[r2SCAN+rVV10 shifted to the HSE06 gap] Cs2BaCu2Cl6 (space group C2/m): onset of direct absorption at 1 per μm = 4.43 eV, calculated onset above band gap = 0.26 eV, onset of direct absorption at 10 per μm = 4.87 eV, direct absorption at 589 nm = 0.00 per μm, efficiency of an ideal solar cell 0.5 μm thick by direct absorption = 0.0 %
[r2SCAN] hexagonal Mg3In5Ga3 (space group P-62m, No. 189): quadrupole coupling size (Ga) = 21.4 MHz, highest NQR line (Ga) = 11.3 MHz
[r2SCAN] MgRh4Sn6 (space group I-42m): resistivity times mean free path along worst axis = 53.9 ×10⁻¹⁶ Ω m²
[r2SCAN] Ba2MnPd3As4 (space group P-4m2): volume = 21.4 Å³/atom